Calculated properties

- monoclinic Pb₃Sn₂HgSe₆ (C2/m): r2SCAN meta-GGA θ_D^el 181.3 K